Computed values

[PBEsol] AuCuLa₂ (Amm2), at the lattice parameters of La₂PtAu: near-Fermi-level density of states (DOS, window half-width ≈ 0.2 eV) = 0.906 states/eV per atom, mean magnitude of the group velocity on the Fermi surface = 3.026 10⁵ m/s, polarization-averaged intraband plasma energy = 3.257 eV, direction-averaged ρλ = 17.59 10⁻¹⁶ Ω m²
[BLYP] Mg6RhAg (I4/mmm): near-Fermi-level density of states (DOS, window half-width ≈ 0.2 eV) = 0.347 states/eV per atom
[PBEsol] Al₄Mo (I4/m): near-Fermi-level density of states (DOS, window half-width ≈ 0.2 eV) = 0.520 states/eV per atom
[PBEsol] Al₄NiPtRh₂ (R3̄m), [11̄00]–[0001] shear strain: +4.5%: near-Fermi-level density of states (DOS, window half-width ≈ 0.2 eV) = 0.496 states/eV per atom, strain energy per atom = 0.716 meV per atom, shear stress σs = 0.640 GPa
[PBEsol] CdInSb (P6₃mc) (remark: doubtful): near-Fermi-level density of states (DOS, window half-width ≈ 0.2 eV) = 0.509 states/eV per atom
[SCAN] AuHTe (P1̄): near-Fermi-level density of states (DOS, window half-width ≈ 0.2 eV) = 0.102 states/eV per atom
[BEEF-vdW] S₆TaTiZr (P3m1) (remark: doubtful: it relaxed to a cell whose proportions differ from the given one's by over 8%): near-Fermi-level density of states (DOS, window half-width ≈ 0.2 eV) = 0.359 states/eV per atom
[optB88-vdW] HfIrSn (F4̄3m): near-Fermi-level density of states (DOS, window half-width ≈ 0.2 eV) = 1.360 states/eV per atom, mean magnitude of the group velocity on the Fermi surface = 2.530 10⁵ m/s